DFT results

At the r2SCAN meta-GGA level, amorphous Hf1O1.22N0.52 on monolayer MoS2 (remark: a learned potential made the glass; this method failed its lab check) shows a density ρ of the insulating film of 9.632 g/cc and an optical dielectric constant of the insulator of 5.165.

At the r2SCAN meta-GGA level, Zn0.6Si0.4O1.4 on top of 4H-SiC (remark: a learned potential made the glass) shows a density ρ of the insulating film of 3.671 g/cc and an optical dielectric constant of the insulator of 2.754.

At the r2SCAN meta-GGA level, Ga0.9Zr0.1O1.55 on top of 4H-SiC (remark: a learned potential made the glass) shows a density ρ of the insulating film of 5.057 g/cc and an optical dielectric constant of the insulator of 3.526.

At the r2SCAN meta-GGA level, La0.7Si0.3O1.65 on top of monolayer MoSe2 (remark: a learned potential made the glass; this method failed its lab check) shows a density ρ of the insulating film of 5.313 g/cc and an optical dielectric constant of the insulator of 3.626.

At the r2SCAN meta-GGA level, Be0.8Si0.2O1.2 on top of monolayer WS2 (remark: a learned potential made the glass; this method failed its lab check) shows a density ρ of the insulating film of 2.326 g/cc and an optical dielectric constant of the insulator of 2.467.

According to r2SCAN meta-GGA, Ge0.6Al0.4O1.1N0.47 on top of 4H-SiC (remark: a learned potential made the glass) has a density ρ of the insulating film of 3.638 g/cc and an optical dielectric constant of the insulator of 3.116.

At the r2SCAN meta-GGA level, HfO2 on top of Ge (remark: a learned potential made the glass; this method failed its lab check) shows a density ρ of the insulating film of 8.912 g/cc and an optical dielectric constant of the insulator of 4.128.

According to r2SCAN meta-GGA, Ge0.7Y0.3O1.85 on top of GaN (remark: a learned potential made the glass) has a density ρ of the insulating film of 4.260 g/cc and an optical dielectric constant of the insulator of 3.025.

At the r2SCAN meta-GGA level, P0.9Tb0.1O2.4 on top of GaN (remark: a learned potential made the glass) shows a density ρ of the insulating film of 2.258 g/cc and an optical dielectric constant of the insulator of 2.061.

According to r2SCAN meta-GGA, amorphous Pr0.7Al0.3O1.5 on 4H-SiC (remark: a learned potential made the glass) has a density ρ of the insulating film of 5.675 g/cc and an optical dielectric constant of the insulator of 3.821.

According to r2SCAN meta-GGA, MgO on top of InGaSb2 (remark: a learned potential made the glass; this method failed its lab check) has a density ρ of the insulating film of 2.906 g/cc and an optical dielectric constant of the insulator of 2.899.

At the r2SCAN meta-GGA level, amorphous GaNdO3 on InGaAs2 (remark: a learned potential made the glass; this method failed its lab check) shows a density ρ of the insulating film of 6.000 g/cc and an optical dielectric constant of the insulator of 3.758.